Simulation summary

Within PBEsol, chlorine incorporated on the molybdenum sublattice at the [1-10]-axis (112) symmetric tilt grain boundary of C11b-phase MoSi2 (with 1.22 solute atoms per square nanometre) (remark: not checked against measurements) is found to have a segregation energy from the same sort of site in bulk MoSi2 (negative if bound) at the most stable site of -1.95 eV.